| Crystal | Functional | Remark | Terrace site-to-site jump frequency per path at 25 °C [s⁻¹] | Terrace site-to-site jump frequency per path at 100 °C [s⁻¹] | Terrace site-to-site jump frequency per path at 250 °C [s⁻¹] | Terrace site-to-site jump frequency per path at 400 °C [s⁻¹] |
|---|---|---|---|---|---|---|
| single Cu adatom at a B-type step on Cu(111) with Co in every other edge site | transition-state theory on PBEsol | the same calculation in r2SCAN+rVV10 missed its lab check on barriers; the added element's arrangement is assumed; only a scale, as the barrier is under 3 kT | 1.7e+11 | 2.8e+11 | 5e+11 | 6.8e+11 |